Compound; Space group; Case; Functional; Remark; Formation energy [eV]
hexagonal BaAlGe; P-6m2, #187; neutral vacant barium site, 24-atom cell, from the pure elements; PET-MAD-S 1.6 (machine-learned potential); -; 2.67
triclinic HFeO2; P1, #1; neutral vacant oxygen site (site 3 of 4), 32-atom cell, from the pure elements; rVV10; -; 3.71
trigonal TaW3MoN5; P3m1, #156; neutral antisite molybdenum on the tungsten sublattice (site 1 of 3), 40-atom cell, from the pure elements; r2SCAN+D3(BJ)-ATM; -; -0.51
tetragonal BaCuGa3; I4mm, #107; neutral hydrogen in an interstitial position, 25-atom cell, from the pure elements; r2SCAN; -; -0.19
monoclinic Ag5Cu6Al; Cm, #8; neutral vacant silver site (next to 5 Ag, 2 Al and 5 Cu), 36-atom cell, from the pure elements; PBEsol; -; 0.97
hexagonal Sc2TeSe; P-6m2, #187; neutral helium in an interstitial position, 36-atom cell, from the pure elements; r2SCAN; -; 1.57
tetragonal Hf4NiGe; I422, #97; neutral antisite hafnium on the nickel sublattice, 24-atom cell, from the pure elements; SCAN+rVV10; doubtful: it includes the strain energy of another functional's geometry; 1.54
Ga6PAs2Sb3; P1; neutral Ga vacancy (site 2 of 6), 24-atom cell, from the pure elements; vdW-DF3-opt2; doubtful: it includes the strain energy of another functional's geometry; 1.50
tetragonal MgNi4As2; P42/mnm, #136; neutral vacant arsenic site, 28-atom cell, from the pure elements; rSCAN; doubtful: it includes the strain energy of another functional's geometry; 1.92
orthorhombic Ag5Al; Cmmm, #65; neutral vacant silver site (site 1 of 3), 36-atom cell, Ag-rich; HSE06; doubtful: it includes the strain energy of another functional's geometry; 0.60
orthorhombic CaLaIr; Pnma, #62; neutral vacant lanthanum site, 24-atom cell, from the pure elements; HSE06; doubtful: it includes the strain energy of another functional's geometry; 2.65
NbN; P-62m; neutral N vacancy, 36-atom cell, N-rich; r2SCAN+SOC; -; 3.50
cubic IrPTe; P213, #198; neutral antisite phosphorus on the iridium sublattice, 24-atom cell, from the pure elements; LAK; doubtful: it includes the strain energy of another functional's geometry; 4.12
rhombohedral SnGeSi12; R3m, #160; neutral antisite silicon on the tin sublattice, 56-atom cell, from the pure elements; r2SCAN; -; -0.75
monoclinic Nb2Te3; P21/m, #11; neutral vacant niobium site (8-fold site), 30-atom cell, Te-rich; HSE06; doubtful: it includes the strain energy of another functional's geometry; 0.02
orthorhombic Zr3TaSi2; Fmm2, #42; neutral vacant tantalum site, 36-atom cell, from the pure elements; r2SCAN+D3(BJ)-ATM; -; 4.10
trigonal LaPtSbO6; P312, #149; neutral native antimony interstitial, 54-atom cell, from the pure elements; HSE06; doubtful: it includes the strain energy of another functional's geometry; 2.91
triclinic MgCdZn4Te6; P1, #1; neutral vacant zinc site (site 4 of 4), 36-atom cell, from the pure elements; r2SCAN; -; 2.83
tetragonal CaIn2Bi; P4/mmm, #123; neutral native calcium interstitial, 32-atom cell, from the pure elements; r2SCAN; doubtful; 0.18
monoclinic Hf4SnSe10; C2/m, #12; neutral native tin interstitial, 30-atom cell, from the pure elements; rVV10; -; -0.09
rhombohedral NaLi2BiBr6; R3, #146; neutral native bismuth interstitial, 40-atom cell, from the pure elements; vdW-DF3-opt1; doubtful: it includes the strain energy of another functional's geometry; 2.07
perovskite KVF3; Pm-3m, #221; neutral vacant vanadium site, 40-atom cell, from the pure elements; PBEsol; not the ground state; -1.95
tetragonal Y3Zn2Ga; P4/mmm, #123; neutral oxygen in an interstitial position, 24-atom cell, from the pure elements; r2SCAN; -; -4.68
tetragonal TiPbO4; I41md, #109; neutral vacant oxygen site (next to 1 Pb and 2 Ti), 24-atom cell, from the pure elements; r2SCAN+rVV10; doubtful: the cell's symmetry or starting geometry may have kept it from a lower structure; 1.61